First-principles data

[PBEsol] Ga4Al4N7As (Cm): volume = 12.1 Å³ per atom
[MACE-MPA-0 (machine-learned potential)] Al1 Nb2 O8 Sc1 (Cm, #8): shear modulus (Hill average) = 58.84 GPa, Young's modulus (Hill average) = 156.2 GPa, Poisson's ratio (Hill average) = 0.328, longitudinal speed of sound in a polycrystal = 7.564 km/s, transverse speed of sound in a polycrystal = 3.828 km/s, elastic Debye temperature = 539.3 K